Simulation summary

Formula  Symmetry  Case  Theory  Room-temperature resistivity [μΩ-cm]
Pd7Sr  Fm-3m, cubic  on the lattice of CaPd7  DFT-PBEsol  17.2
InIr2Sc  Fm-3m, cubic  on the lattice of ScNi2In  DFT-PBEsol  6.6
EuGe2-type BaSi2  -  -  DFT-PBEsol  26.9
Pd3Ta  P6_3/mmc, hexagonal  -  DFT-PBEsol  23.4